Ti5C4O (Immm)
functional: SevenNet-l3i5 (machine-learned potential)
ΔEf: -1.29 eV per atom

ordered Cs0.5Rb0.25K0.25CdSb (C2/m)
functional: LDA
remark: doubtful: it includes the strain energy of another functional's geometry
ΔEf: -0.39 eV per atom

Y4Rh2Au (R-3m)
functional: r2SCAN
ΔEf: -0.78 eV per atom

LaYCu4Si4 (Cmmm)
functional: vdW-DF3-opt2
ΔEf: -0.60 eV per atom

KAlSe2 (C2/c)
functional: PET-OMat-S+D3(BJ) (machine-learned potential)
ΔEf: -1.13 eV per atom

Y3CuO6 (P-1)
functional: HSE06
ΔEf: -2.90 eV per atom

ordered CdS0.5Se0.5 (I-42d)
functional: LDA
ΔEf: -0.61 eV per atom

BaCa3Pd (I4mm)
functional: r2SCAN
ΔEf: -0.30 eV per atom